Computed values

Q: What does r²SCAN give for CoHoSi (space group Pnma)?
A: The density ρ is 8.53 g/cm³, the energy above the lowest-energy combination of other phases is 33 meV per atom and the density of states at the Fermi level is 0.66 per eV per atom.

Q: What does r²SCAN give for Cs2Ge3S12Sc12 (space group C2/m)?
A: The density ρ is 3.62 g/cm³, the energy above the lowest-energy combination of other phases is 2 meV per atom, the E_coh is 5.22 eV/atom and the density of states at the Fermi level is 0.14 per eV per atom.